Relaxed structures from a DFT study of these cases:
- a 2-atom Ti cluster on α-cristobalite SiO2(101) with 2.4 OSiMe3 and 2.4 OH per nm²
- a single Ti adatom on α-cristobalite SiO2(101) with 2.4 OSiMe3 and 2.4 OH per nm²
- a 3-atom Ti cluster on α-cristobalite SiO2(101) with 2.4 OSiMe3 and 2.4 OH per nm²
- a 4-atom Ti cluster on α-cristobalite SiO2(101) with 2.4 OSiMe3 and 2.4 OH per nm²
- a 5-atom Ti cluster on α-cristobalite SiO2(101) with 2.4 OSiMe3 and 2.4 OH per nm²
- a 6-atom Ti cluster on α-cristobalite SiO2(101) with 2.4 OSiMe3 and 2.4 OH per nm²

They can include metastable forms and reference structures, such as a clean host or a free molecule. Learned potentials proposed many of the starting structures, and made any amorphous part.

A slab (C12H48O64Si36Ti6, net moment 2 μB), relaxed in r2SCAN+rVV10 with the first 40 atoms held:
166
Lattice="12.8567 0 0 -2.0524 12.6918 0 0 0 30.6" pbc="T T F"
H 7.08 2.814 2
H 3.353 5.987 2
H -0.375 9.16 2
H 8.755 12.333 2
H 1.73 0.184 2.474
H 10.859 3.357 2.474
H 7.132 6.53 2.474
H 3.405 9.703 2.474
O 5.86 1.102 3.332
O 2.133 4.275 3.332
O 11.262 7.448 3.332
O 7.535 10.621 3.332
Si 6.589 2.542 3.355
Si 2.862 5.715 3.355
Si -0.866 8.888 3.355
Si 8.264 12.061 3.355
Si 2.254 0.294 3.843
O 9.266 0.518 3.774
Si 11.383 3.467 3.843
O 5.539 3.691 3.774
Si 7.656 6.64 3.843
O 1.812 6.864 3.774
Si 3.929 9.813 3.843
O 10.942 10.037 3.774
O 0 2.816 3.898
O 9.129 5.989 3.898
O 5.402 9.162 3.898
O 1.675 12.335 3.898
Si 5.232 0.017 4.345
O 2.383 1.84 4.29
Si 1.505 3.19 4.345
O 11.512 5.013 4.29
Si 10.634 6.363 4.345
O 7.785 8.186 4.29
Si 6.907 9.536 4.345
O 4.058 11.358 4.29
O 7.806 2.577 4.414
O 4.078 5.75 4.414
O 0.351 8.923 4.414
O 9.48 12.096 4.414
Si 9.101 1.716 4.82
Si 5.379 4.898 4.831
O 10.411 2.662 4.862
O 6.68 5.853 4.868
Si 1.65 8.064 4.859
O 2.954 9.02 4.86
Si 10.781 11.244 4.862
O -0.772 12.198 4.863
O 5.298 0.702 5.811
O 6.955 10.199 5.816
O 1.545 3.676 5.875
O 10.583 6.971 5.855
O 8.895 0.988 6.244
O 5.166 4.32 6.32
O 1.477 7.491 6.354
O 10.62 10.74 6.391
Si 4.789 0.466 7.322
Si 6.506 10.001 7.346
O 2.021 11.723 7.337
Si 1.056 3.664 7.399
Si 10.354 6.82 7.45
O 5.722 8.602 7.444
Si 9.604 1.331 7.638
O 0.171 4.981 7.607
O 11.027 0.608 7.781
O 3.764 1.634 7.754
O 9.658 2.912 7.816
Si 5.819 4.52 7.774
O 9.728 5.365 7.835
O 3.639 7.073 7.807
Si 2.138 7.689 7.824
O 5.529 11.208 7.787
O 0.179 2.366 7.871
O -0.108 10.326 7.906
Si -1.6 10.923 7.878
O 7.314 4.016 7.975
O 9.143 7.812 7.989
O 6.043 6.117 8.152
O 2.269 9.259 8.189
O -1.153 7.123 8.256
O 7.793 10.047 8.309
Si 1.418 10.621 8.349
O 6.036 0.541 8.357
O 2.31 3.697 8.415
Si 5.093 7.444 8.367
O -1.551 12.464 8.4
Si 12.37 1.042 8.602
O 8.565 0.806 8.807
Si 3.591 2.814 8.844
O 4.848 3.825 8.847
Si 5.279 12.394 8.836
Si -0.08 6.011 8.923
Si 9.003 9.164 8.916
O 10.347 10.05 8.889
Si 10.208 4.065 8.967
O 1.299 6.928 8.957
Ti 8.059 5.725 9.101
Ti 7.949 2.876 9.563
O 1.562 11.24 9.836
O 5.116 7.814 9.937
Ti -0.488 3.632 9.992
O 12.028 1.51 10.106
O 3.448 2.226 10.328
H 7.089 4.334 10.265
O 9.581 6.148 10.369
H 5.82 7.344 10.427
O 8.645 8.743 10.409
O 5.2 11.897 10.354
H 1.469 10.635 10.581
H 7.198 6.236 10.718
H 5.822 1.832 10.804
Ti 10.424 2.68 11.127
Ti 11.266 5.639 11.073
H 1.374 8.499 11.119
H 9.836 0.382 11.238
C 6.852 1.882 11.186
H 1.318 4.18 11.216
Ti 8.531 4.786 11.25
H 3.981 5.233 11.3
H 0.021 9.547 11.601
H 6.334 10.175 11.622
Si 7.394 0.212 11.691
H 0.917 2.455 11.659
H 11.727 3.864 11.749
H 5.379 4.24 11.684
H 9.614 11.271 11.745
Si 3.297 2.912 11.835
C 1.498 3.346 11.924
C 4.344 4.445 11.965
C 0.873 8.969 11.971
Si 8.52 9.053 12.024
H 6.822 2.504 12.093
C 9.224 0.335 12.155
H 10.759 10.032 12.239
O -0.813 6.7 12.388
H 6.129 8.617 12.405
C 6.757 9.512 12.378
C 9.745 10.406 12.4
H 1.575 9.644 12.471
H 3.327 11.996 12.743
H 7.568 12.188 12.727
H 9.36 1.24 12.771
H 2.241 6.177 12.793
H 3.254 0.692 12.897
H 1.144 3.697 12.893
H 8.135 6.776 12.85
H 4.324 4.836 12.986
H 9.886 7.168 13.004
C 4.376 12.055 13.039
C 3.711 1.655 13.132
C 8.872 7.557 13.085
H 4.785 1.508 13.226
Si 0.284 7.633 13.151
H 4.733 11.039 13.21
H 6.678 9.992 13.356
H 9.679 10.751 13.435
C 1.766 6.624 13.669
H 4.426 12.602 13.983
H 3.326 1.983 14.101
H 8.705 7.827 14.133
H 2.513 7.246 14.17
H 1.486 5.819 14.353
H -1.366 9.029 14.382
C -0.51 8.409 14.654
H 0.198 9.038 15.2
H -0.866 7.635 15.34

A slab (C12H48O64Si36Ti6, net moment 2 μB), relaxed in r2SCAN+rVV10 with the first 40 atoms held:
166
Lattice="12.8567 0 0 -2.0524 12.6918 0 0 0 30.6" pbc="T T F"
H 7.08 2.814 2
H 3.353 5.987 2
H -0.375 9.16 2
H 8.755 12.333 2
H 1.73 0.184 2.474
H 10.859 3.357 2.474
H 7.132 6.53 2.474
H 3.405 9.703 2.474
O 5.86 1.102 3.332
O 2.133 4.275 3.332
O 11.262 7.448 3.332
O 7.535 10.621 3.332
Si 6.589 2.542 3.355
Si 2.862 5.715 3.355
Si -0.866 8.888 3.355
Si 8.264 12.061 3.355
Si 2.254 0.294 3.843
O 9.266 0.518 3.774
Si 11.383 3.467 3.843
O 5.539 3.691 3.774
Si 7.656 6.64 3.843
O 1.812 6.864 3.774
Si 3.929 9.813 3.843
O 10.942 10.037 3.774
O 0 2.816 3.898
O 9.129 5.989 3.898
O 5.402 9.162 3.898
O 1.675 12.335 3.898
Si 5.232 0.017 4.345
O 2.383 1.84 4.29
Si 1.505 3.19 4.345
O 11.512 5.013 4.29
Si 10.634 6.363 4.345
O 7.785 8.186 4.29
Si 6.907 9.536 4.345
O 4.058 11.358 4.29
O 7.806 2.577 4.414
O 4.078 5.75 4.414
O 0.351 8.923 4.414
O 9.48 12.096 4.414
Si 9.105 1.73 4.803
O 10.416 2.662 4.849
Si 5.383 4.887 4.846
Si 1.649 8.065 4.829
Si 10.78 11.236 4.845
O 6.671 5.859 4.862
O 2.952 9.015 4.866
O -0.78 12.201 4.867
O 10.626 7.061 5.802
O 5.327 0.61 5.868
O 1.457 3.786 5.869
O 6.96 10.112 5.87
O 8.871 1.05 6.221
O 5.242 4.237 6.319
O 1.431 7.398 6.278
O 10.62 10.634 6.34
O 1.895 11.622 7.233
O 9.305 5.357 7.301
Si 10.037 6.758 7.275
Si 4.822 0.295 7.383
O 0.125 2.095 7.382
Si 0.937 3.502 7.371
O 5.491 8.591 7.394
Si 6.328 9.981 7.358
Si 9.453 1.46 7.647
Si 2.065 7.594 7.743
O 5.44 11.25 7.728
O 3.783 1.497 7.8
O 9.957 2.969 7.81
Si 5.95 4.473 7.762
O 9.013 7.933 7.752
Si -1.669 10.777 7.845
O 10.81 0.508 7.872
O 7.393 3.825 7.941
O 3.514 6.897 7.861
O -0.054 4.643 7.957
O -0.187 10.18 8.02
O 5.979 6.064 8.051
O 2.227 9.153 8.083
Si 12.323 0.922 8.266
O 11.305 6.856 8.297
Si 5.018 7.34 8.285
Si 1.377 10.511 8.281
O -1.606 12.347 8.264
O 2.206 3.469 8.389
O 7.492 9.892 8.542
O 5.866 0.232 8.605
Si 8.927 4.298 8.574
O 8.272 1.051 8.676
Si 3.587 2.736 8.785
O 4.875 3.753 8.816
Si -0.303 5.993 8.815
O 1.041 6.887 8.771
Si 8.87 9.082 8.873
O 10.182 10.018 8.851
Si 5.242 12.191 9.138
H 8 6.468 9.378
O 8.32 5.629 9.729
O 12.171 1.486 9.825
O 1.593 11.023 9.804
O 5.111 7.757 9.856
Ti 10.496 2.984 10.022
H 2.553 11.067 9.984
Ti 9.506 0.329 10.247
O 4.455 10.914 10.227
O 3.547 2.37 10.391
O -0.559 5.784 10.441
O 8.687 8.46 10.354
H -0.074 1.167 10.501
H 5.254 7.009 10.453
H -0.406 12.675 10.513
Ti 8.036 2.429 10.597
H 0.724 3.474 10.597
Ti 10.079 5.16 10.697
H 2.39 5.499 10.691
H 0.453 8.927 10.706
Ti 6.795 10.939 10.675
H 2.642 7.228 10.84
Ti 5.595 3.365 10.96
H -1.184 8.507 11.165
C 2.2 6.363 11.331
H 4.625 0.115 11.492
C 1.851 0.284 11.545
C -0.137 8.409 11.463
C 1.047 3.203 11.601
Si 0.37 6.62 11.623
Si 2.487 2.033 11.664
H 2.302 9.434 11.89
Si 4.208 11.005 11.872
H 0.5 12.232 11.92
Si 8.532 8.266 11.993
H 6.021 8.364 12.004
H 0.929 0.191 12.132
H 0.177 2.804 12.134
H 1.332 4.117 12.114
H 6.66 6.709 12.066
H 3.814 8.582 12.209
H 2.726 6.208 12.278
H 10.614 6.888 12.261
H 8.725 10.76 12.282
C 3.256 12.539 12.298
H 6.001 0.685 12.43
C 6.807 7.738 12.422
H -0.006 8.948 12.406
C 3.258 9.498 12.409
H 9.142 5.889 12.635
H 6.676 11.613 12.582
C 9.601 6.892 12.67
H 10.199 9.909 12.698
C 9.109 9.848 12.778
C 5.775 11.032 12.936
C 3.384 2.434 13.242
H 11.985 5.102 13.19
H 2.679 12.397 13.217
H 3.586 3.51 13.294
C -0.135 5.906 13.283
H 4.322 1.904 13.392
H 6.064 10.072 13.365
H 6.69 7.718 13.51
H 3.061 9.548 13.485
H 9.738 7.086 13.739
H 0.734 5.49 13.798
H 8.838 9.901 13.835
H 5.487 11.681 13.77
H -0.56 6.674 13.933
H 2.728 2.194 14.087

A slab (C12H48O64Si36Ti6, net moment 2 μB), relaxed in PBEsol with the first 40 atoms held:
166
Lattice="12.8567 0 0 -2.0524 12.6918 0 0 0 30.6" pbc="T T F"
H 7.08 2.814 2
H 3.353 5.987 2
H -0.375 9.16 2
H 8.755 12.333 2
H 1.73 0.184 2.474
H 10.859 3.357 2.474
H 7.132 6.53 2.474
H 3.405 9.703 2.474
O 5.86 1.102 3.332
O 2.133 4.275 3.332
O 11.262 7.448 3.332
O 7.535 10.621 3.332
Si 6.589 2.542 3.355
Si 2.862 5.715 3.355
Si -0.866 8.888 3.355
Si 8.264 12.061 3.355
Si 2.254 0.294 3.843
O 9.266 0.518 3.774
Si 11.383 3.467 3.843
O 5.539 3.691 3.774
Si 7.656 6.64 3.843
O 1.812 6.864 3.774
Si 3.929 9.813 3.843
O 10.942 10.037 3.774
O 0 2.816 3.898
O 9.129 5.989 3.898
O 5.402 9.162 3.898
O 1.675 12.335 3.898
Si 5.232 0.017 4.345
O 2.383 1.84 4.29
Si 1.505 3.19 4.345
O 11.512 5.013 4.29
Si 10.634 6.363 4.345
O 7.785 8.186 4.29
Si 6.907 9.536 4.345
O 4.058 11.358 4.29
O 7.806 2.577 4.414
O 4.078 5.75 4.414
O 0.351 8.923 4.414
O 9.48 12.096 4.414
Si 9.108 1.728 4.814
Si 1.65 8.062 4.847
O 10.423 2.663 4.865
Si 5.386 4.888 4.858
O 6.677 5.861 4.879
O 2.958 9.015 4.883
Si 10.785 11.235 4.859
O -0.775 12.206 4.883
O 10.646 7.088 5.797
O 5.322 0.61 5.873
O 1.449 3.76 5.889
O 6.936 10.104 5.887
O 8.88 1.047 6.243
O 5.248 4.251 6.346
O 1.419 7.391 6.302
O 10.64 10.645 6.371
O 9.281 5.416 7.276
Si 10.041 6.813 7.274
O 1.898 11.626 7.281
Si 4.815 0.312 7.398
Si 0.941 3.517 7.409
Si 6.302 10.009 7.387
O 0.112 2.115 7.494
O 5.468 8.613 7.474
Si 9.454 1.514 7.668
O 9.003 8 7.718
O 5.408 11.287 7.747
O 3.758 1.516 7.789
O 9.99 3.026 7.759
Si 5.963 4.493 7.794
Si 2.037 7.586 7.786
O 10.78 0.506 7.946
O 3.493 6.883 7.904
Si -1.659 10.798 7.889
O 7.419 3.852 7.97
O -0.054 4.673 7.969
O 5.975 6.082 8.113
O 2.228 9.15 8.114
O -0.178 10.204 8.11
O 11.293 6.913 8.321
O -1.605 12.37 8.321
Si 12.298 0.93 8.36
O 2.218 3.505 8.43
Si 4.989 7.348 8.355
Si 1.4 10.521 8.357
O 5.862 0.305 8.627
Si 8.965 4.355 8.553
O 7.484 9.958 8.578
O 8.244 1.14 8.696
Si 3.594 2.737 8.812
O 1.011 6.895 8.835
O 4.908 3.736 8.856
Si -0.351 5.996 8.87
Si 8.86 9.113 8.881
O 10.18 10.047 8.903
Si 5.237 12.25 9.165
H 8.118 6.557 9.563
O 8.381 5.641 9.784
O 5.058 7.738 9.942
O 1.672 11.006 9.884
O 12.083 1.411 9.952
Ti 10.475 2.997 9.979
H 2.66 11.034 10.04
Ti 9.582 0.321 10.173
O 8.652 8.426 10.34
O 4.435 11.04 10.282
O 3.581 2.341 10.419
Ti 8.117 2.454 10.49
O -0.592 5.802 10.513
H 5.241 6.967 10.515
H 1.524 -0.001 10.602
H -0.032 1.292 10.582
H 0.726 3.443 10.565
Ti 6.876 11.04 10.643
Ti 10.098 5.127 10.703
H 2.4 5.532 10.742
Ti 5.708 3.204 10.89
H 0.555 8.956 10.903
H 2.644 7.263 11.011
H -1.128 8.579 11.298
C 2.192 6.357 11.439
C 1.871 0.28 11.612
C 1.048 3.192 11.585
C -0.087 8.422 11.621
Si 2.5 2.034 11.699
Si 0.36 6.612 11.72
H 4.567 0.097 11.849
H 0.577 12.216 11.862
Si 8.558 8.322 12.008
H 6.046 8.442 12.022
Si 4.33 11.128 11.96
H 0.169 2.812 12.137
H 1.332 4.135 12.073
H 2.377 9.623 12.14
H 8.79 10.847 12.139
H 6.673 6.776 12.242
H 3.89 8.687 12.201
H 1.032 0.165 12.322
H 6.117 0.853 12.318
H 10.647 6.947 12.261
H 2.701 6.139 12.393
H 6.841 11.858 12.384
C 6.832 7.841 12.502
C 3.404 9.615 12.537
C 3.412 12.657 12.47
H 9.16 5.942 12.639
H 0.038 8.905 12.605
H 10.28 9.988 12.561
C 9.631 6.951 12.688
C 9.184 9.943 12.676
C 5.995 11.187 12.849
H 11.909 5.068 13.221
C 3.369 2.461 13.287
H 3.72 3.508 13.255
H 6.354 10.234 13.266
C -0.175 5.848 13.352
H 4.226 1.818 13.527
H 3.112 12.596 13.529
H 6.72 7.93 13.596
H 3.35 9.603 13.638
H 8.939 10.061 13.744
H 5.805 11.863 13.703
H 9.774 7.137 13.769
H 0.684 5.377 13.855
H -0.579 6.613 14.035
H 2.638 2.384 14.113

A slab (C12H48O64Si36Ti6, net moment 2 μB), relaxed in rev-vdW-DF2 with the first 40 atoms held:
166
Lattice="12.8567 0 0 -2.0524 12.6918 0 0 0 30.6" pbc="T T F"
H 7.08 2.814 2
H 3.353 5.987 2
H -0.375 9.16 2
H 8.755 12.333 2
H 1.73 0.184 2.474
H 10.859 3.357 2.474
H 7.132 6.53 2.474
H 3.405 9.703 2.474
O 5.86 1.102 3.332
O 2.133 4.275 3.332
O 11.262 7.448 3.332
O 7.535 10.621 3.332
Si 6.589 2.542 3.355
Si 2.862 5.715 3.355
Si -0.866 8.888 3.355
Si 8.264 12.061 3.355
Si 2.254 0.294 3.843
O 9.266 0.518 3.774
Si 11.383 3.467 3.843
O 5.539 3.691 3.774
Si 7.656 6.64 3.843
O 1.812 6.864 3.774
Si 3.929 9.813 3.843
O 10.942 10.037 3.774
O 0 2.816 3.898
O 9.129 5.989 3.898
O 5.402 9.162 3.898
O 1.675 12.335 3.898
Si 5.232 0.017 4.345
O 2.383 1.84 4.29
Si 1.505 3.19 4.345
O 11.512 5.013 4.29
Si 10.634 6.363 4.345
O 7.785 8.186 4.29
Si 6.907 9.536 4.345
O 4.058 11.358 4.29
O 7.806 2.577 4.414
O 4.078 5.75 4.414
O 0.351 8.923 4.414
O 9.48 12.096 4.414
Si 9.106 1.725 4.819
Si 1.649 8.06 4.85
O 10.424 2.663 4.873
Si 5.384 4.885 4.859
O 6.679 5.859 4.888
O 2.96 9.015 4.892
Si 10.782 11.232 4.866
O -0.773 12.203 4.893
O 10.634 7.075 5.81
O 5.322 0.619 5.88
O 1.462 3.779 5.888
O 6.959 10.119 5.884
O 8.872 1.026 6.241
O 5.225 4.22 6.334
O 1.417 7.379 6.303
O 10.614 10.621 6.37
O 9.309 5.362 7.312
Si 10.041 6.775 7.293
O 1.896 11.618 7.266
Si 4.816 0.308 7.408
O 0.145 2.085 7.448
Si 0.949 3.509 7.406
O 5.488 8.588 7.426
Si 6.319 9.991 7.381
Si 9.479 1.454 7.665
O 3.759 1.509 7.831
O 10.016 2.964 7.801
Si 5.974 4.463 7.765
Si 2.073 7.569 7.774
O 8.994 7.948 7.766
O 5.408 11.256 7.756
O 10.823 0.464 7.913
O 7.419 3.791 7.92
O 3.524 6.846 7.876
Si -1.65 10.755 7.879
O -0.069 4.65 7.975
O -0.168 10.13 8.045
O 6.026 6.062 8.059
O 2.277 9.137 8.104
Si 12.341 0.898 8.327
O 11.305 6.889 8.335
Si 5.027 7.319 8.316
Si 1.4 10.489 8.322
O -1.56 12.332 8.311
O 2.217 3.508 8.446
O 5.862 0.276 8.644
Si 8.955 4.278 8.577
O 7.488 9.927 8.588
O 8.287 1.079 8.715
Si 3.598 2.747 8.844
O 1.047 6.883 8.832
O 4.91 3.757 8.856
Si -0.316 5.992 8.865
Si 8.865 9.085 8.914
O 10.194 10.015 8.911
Si 5.233 12.208 9.181
H 7.998 6.463 9.523
O 8.314 5.583 9.803
O 12.147 1.411 9.916
O 5.109 7.72 9.903
O 1.615 10.982 9.861
Ti 10.467 2.96 10.062
H 2.589 10.999 10.051
Ti 9.553 0.266 10.244
O 4.444 10.952 10.303
O 8.661 8.453 10.401
O 3.591 2.395 10.463
O -0.575 5.774 10.505
H 5.215 6.95 10.499
H -0.031 1.148 10.568
Ti 8.107 2.419 10.562
H 0.716 3.444 10.618
H -0.332 12.657 10.623
Ti 10.074 5.123 10.737
Ti 6.824 10.969 10.693
H 2.412 5.552 10.781
H 0.467 8.975 10.844
Ti 5.728 3.46 10.932
H 2.626 7.298 10.957
H -1.208 8.525 11.176
C 2.192 6.41 11.432
C -0.176 8.429 11.548
H 4.633 0.174 11.58
C 1.047 3.21 11.636
C 1.901 0.297 11.659
Si 2.516 2.067 11.748
Si 0.347 6.635 11.707
H 6.028 8.483 12.046
Si 4.255 11.103 11.971
H 1.32 4.152 12.121
Si 8.544 8.304 12.068
H 2.297 9.58 12.124
H 0.552 12.257 12.075
H 0.962 0.21 12.235
H 0.181 2.809 12.192
H 6.606 6.806 12.238
H 8.825 10.809 12.294
H 6.05 0.83 12.42
H 2.708 6.25 12.393
H 10.592 6.876 12.367
H 3.811 8.672 12.355
C 3.313 12.656 12.37
C 6.792 7.859 12.525
H -0.117 8.945 12.52
C 3.296 9.615 12.581
H 6.79 11.685 12.56
H 9.084 5.9 12.691
H 10.3 9.918 12.691
C 9.568 6.897 12.762
C 9.204 9.892 12.8
C 5.865 11.159 12.98
H 11.958 5.088 13.274
H 2.785 12.554 13.332
C 3.359 2.516 13.354
H 3.594 3.593 13.364
C -0.156 5.898 13.37
H 6.124 10.215 13.478
H 4.279 1.964 13.569
H 6.665 7.926 13.618
H 3.17 9.684 13.675
H 9.681 7.075 13.847
H 5.636 11.893 13.772
H 0.724 5.473 13.876
H 8.957 9.973 13.871
H -0.577 6.666 14.035
H 2.645 2.329 14.176

A slab (C12H48O64Si36Ti6, net moment 2 μB), relaxed in PBEsol with the first 40 atoms held:
166
Lattice="12.8567 0 0 -2.0524 12.6918 0 0 0 30.6" pbc="T T F"
H 7.08 2.814 2
H 3.353 5.987 2
H -0.375 9.16 2
H 8.755 12.333 2
H 1.73 0.184 2.474
H 10.859 3.357 2.474
H 7.132 6.53 2.474
H 3.405 9.703 2.474
O 5.86 1.102 3.332
O 2.133 4.275 3.332
O 11.262 7.448 3.332
O 7.535 10.621 3.332
Si 6.589 2.542 3.355
Si 2.862 5.715 3.355
Si -0.866 8.888 3.355
Si 8.264 12.061 3.355
Si 2.254 0.294 3.843
O 9.266 0.518 3.774
Si 11.383 3.467 3.843
O 5.539 3.691 3.774
Si 7.656 6.64 3.843
O 1.812 6.864 3.774
Si 3.929 9.813 3.843
O 10.942 10.037 3.774
O 0 2.816 3.898
O 9.129 5.989 3.898
O 5.402 9.162 3.898
O 1.675 12.335 3.898
Si 5.232 0.017 4.345
O 2.383 1.84 4.29
Si 1.505 3.19 4.345
O 11.512 5.013 4.29
Si 10.634 6.363 4.345
O 7.785 8.186 4.29
Si 6.907 9.536 4.345
O 4.058 11.358 4.29
O 7.806 2.577 4.414
O 4.078 5.75 4.414
O 0.351 8.923 4.414
O 9.48 12.096 4.414
Si 1.65 8.07 4.845
Si 9.108 1.718 4.865
O 10.414 2.676 4.883
Si 5.377 4.892 4.862
O 6.692 5.839 4.883
O 2.965 9.015 4.882
Si 10.779 11.235 4.861
O -0.767 12.188 4.88
O 5.289 0.635 5.847
O 7.001 10.144 5.848
O 1.478 3.782 5.869
O 10.703 6.972 5.85
O 1.393 7.502 6.333
O 10.548 10.634 6.346
O 8.908 1.174 6.385
O 5.15 4.328 6.368
O 5.827 8.229 7.213
O 1.965 11.479 7.21
Si 4.758 0.225 7.323
O 9.57 5.07 7.262
Si 10.224 6.567 7.339
Si 6.486 9.707 7.319
O 0.363 1.935 7.383
Si 1.036 3.406 7.394
O 3.576 6.96 7.7
O 3.689 1.322 7.838
O 7.291 3.835 7.827
Si 2.095 7.599 7.786
O 9.078 7.599 7.833
O -0.181 10.057 7.827
Si -1.673 10.698 7.84
O 5.345 10.761 7.779
O 11.021 0.588 7.916
Si 9.519 1.154 7.892
Si 5.767 4.398 7.867
O -0.022 4.494 7.988
Si 8.797 4.112 8.303
Si 5.042 7.306 8.299
Si 1.312 10.469 8.307
O 5.981 0.195 8.388
O 2.333 3.499 8.367
O 11.432 6.632 8.411
O 2.213 9.118 8.355
O 7.675 9.737 8.422
O -1.555 12.21 8.396
Si 12.524 0.928 8.478
O 9.539 2.678 8.536
O 5.839 5.903 8.469
O 8.573 0.236 8.831
O 1.206 6.734 8.811
O 10.27 9.793 8.829
Si 5.199 11.983 8.836
Si 3.552 2.564 8.873
O 4.911 3.46 8.865
Si -0.118 5.81 8.932
Si 8.959 8.844 8.877
O 8.937 4.689 9.85
O 4.975 8.001 9.766
H 4.699 8.934 9.827
O 1.357 11.107 9.809
O 12.601 1.544 9.946
H 0.899 11.957 9.941
H 8.732 5.607 10.107
O 3.286 1.972 10.349
O 4.986 11.317 10.296
O 8.779 8.213 10.355
O -0.248 5.511 10.522
H 11.832 1.728 10.68
H 0.2 8.738 10.725
H 5.336 1.079 11.049
H 11.381 8.224 11.031
Ti 9.806 3.05 11.076
H 2.551 6.94 11.139
H 1.086 3.897 11.343
H 8.965 11.14 11.311
H 7.024 1.614 11.412
C -0.459 8.233 11.45
H 6.193 9.433 11.597
C 6.188 0.955 11.732
H 7.067 12.396 11.715
H 4.204 4.574 11.815
Si 0.183 6.521 11.809
H 10.451 10.338 11.85
Si 3.012 2.407 11.939
Si 8.555 8.757 11.934
Si 4.767 11.919 11.85
H 0.588 2.275 12.014
C 1.305 3.134 12.105
C 2.025 6.626 12.054
H 6.324 7.738 12.091
C 9.372 10.432 12.053
H 2.689 10.647 12.185
C 6.729 8.747 12.266
H 5.313 3.301 12.358
C 4.283 3.675 12.448
H 2.461 5.679 12.401
H -0.463 8.848 12.365
C 6.468 12.117 12.617
H 2.115 0.245 12.672
H 5.899 1.3 12.738
C 3.646 10.725 12.727
Ti 10.334 1.143 12.8
H 9.154 6.49 12.791
H 2.225 7.386 12.829
H 4.095 9.721 12.781
H 3.893 0.225 12.863
Ti 11.655 3.302 12.895
C 2.994 0.848 12.96
H 1.257 3.557 13.129
C 9.346 7.54 13.091
H 10.434 7.677 13.148
H 9.264 10.887 13.056
H 6.904 11.237 13.105
H 11.207 5.379 13.16
H 8.442 0.289 13.344
C -0.605 5.779 13.34
H 6.514 9.025 13.31
Ti 9.046 3.345 13.394
H 4.119 3.986 13.494
H 3.441 11.062 13.756
H 0.017 5.021 13.868
H 2.87 1.107 14.026
H -0.764 6.558 14.102
H 8.935 7.674 14.104
Ti 12.212 1.337 14.595
Ti 10.331 2.485 15.037
